Simulation summary

[DFT-PBEsol] CsRbGe2Cl6 (space group Pm): average distance from the Cl site to its first coordination shell = 2.753 Å
[PBE+D3(BJ)] SbNbCl8 (space group C2/m): average distance from the Cl site to its first coordination shell = 2.443 Å
[PBE+D3(BJ)] Sc2Bi2As3Cl3 (space group C2/m): average distance from the Cl site to its first coordination shell = 2.982 Å
[DFT-PBE] Cs3La3Si2Cl4 (space group Cc): average distance from the Cl site to its first coordination shell = 3.143 Å